Simulation summary

[DFT-PBEsol] Ta₃W₂Mo (space group #6), neutral Mo monovacancy, cell size N_atoms = 36: density of states within about 0.4 eV of the Fermi level = 0.795 states/eV per atom
[DFT (LDA)] SrPtTeO6 (space group P312), neutral Sr interstitial, 27-atom cell, from the pure elements (remark: doubtful: it includes the strain energy of another functional's geometry): formation energy = -2.15 eV
[DFT (r2SCAN)] Hf₂AlC MAX phase(112̄0) surface, film 8.1 angstroms in thickness: work function = 3.18 eV
[DFT-PBEsol] Nb₄SiBi₂ (space group #140): lowest optical phonon at the zone centre (negative if imaginary) = 59.15 cm⁻¹